First-principles data

Crystal & Method & Energy difference ΔE with respect to the P43212 phase [meV/atom] \\
\hline
Si-I & SCC-DFTB (tight binding) & -246.4 \\